Simulation summary

Compound	System	Method	Remark	Result
P at the Σ3 (112)[1-10] symmetric tilt grain boundary in fcc Rh	substituting for Rh 0.5 Å from the boundary plane, one solute atom per 0.71 nm²	r²SCAN	this method missed its lab check	segregation energy from a substitutional site in bulk Rh (negative if bound) -0.73 eV
S segregant at the Ti-terminated Rh(111)/TiN(111) coincidence interface	one solute atom per 1.00 nm², matched at 16:13 surface cells, rotated by 13.9°, TiN strained by -0.4% and -0.4%	RPBE	not checked against measurements; an idealized interface, with no sites tried inside the TiN	segregation energy from a substitutional site in bulk Rh (negative if bound) (most stable site) -0.65 eV